When the recoil ejection of Mo from the surface of clean Mo(110) + 10.7 H/nm² (kick along the outward normal to Mo, 10 Mo-Mo and 3 Mo-H bonds to the surface, 1.06 Å below the highest atom, 0.84 nm² cell at 0 K, one trajectory at 8.651 eV recoil) is calculated with r²SCAN molecular dynamics, the surface-normal KE of Mo (t = 134.95 fs) is 0.93 eV, the surface-normal KE of Mo (t = 176.72 fs) is 0.56 eV and the surface-normal KE of Mo (t = 229.45 fs) is 0.39 eV.